Computed values

| Compound | System | Functional | Remark | Q_Bader of Cu (final state, incl. core-hole charge) [e] |
|---|---|---|---|---|
| bare (111)-oriented copper surface | surface Cu atom (bonded to 9 Cu, and to Cl and Mo of the adsorbate; 0.1 Å above the adsorbate-free surface's top heavy atom; one of 2 alike) beside intact adsorbed MoCl5, surface concentration Γ = 1.14 nm⁻² | r²SCAN on r²SCAN+rVV10 geometries | may include a change of magnetic state | 0.62 |